Simulation summary

amorphous indium gallium zinc oxide with an atomic ratio of In:Ga:Zn = 2:1:2, O atom (neighbours Ga at 1.88 Å (which has 4 O), In at 2.06 Å (4 O), In at 2.23 Å (6 O); 1.68 Å from the defect) at an O vacancy (charge +2; the missing O was bonded to 1 In, 1 Ga and 1 Zn; nearest metals Ga at 1.9 Å, Zn at 2.0 Å, In at 2.6 Å, Ga at 3.3 Å and Ga at 3.3 Å) by LAK with a full core hole on r²SCAN geometries (remark: such values missed their lab check; a learned potential made the glass; includes a lasting rearrangement of the glass) -> O K-edge absorption onset shift relative to the same atom without the defect -0.02 eV, O K-edge XAS centroid shift vs. the same atom in the defect-free structure -0.04 eV
amorphous indium gallium zinc oxide with an atomic ratio of In:Ga:Zn = 1:4:1, O atom (neighbours Ga at 1.88 Å (which has 4 O), Ga at 1.93 Å (4 O), In at 2.31 Å (6 O); 2.22 Å from the defect) at an O vacancy (charge +2; the missing O was bonded to 1 Ga and 2 Zn; nearest metals Ga at 2.2 Å, Zn at 2.4 Å, Zn at 2.6 Å, Ga at 3.2 Å and Ga at 3.5 Å) by LAK with a full core hole on r²SCAN geometries (remark: such values missed their lab check; a learned potential made the glass; includes a lasting rearrangement of the glass) -> O K-edge absorption onset shift relative to the same atom without the defect -0.47 eV, O K-edge XAS centroid shift vs. the same atom in the defect-free structure 0.20 eV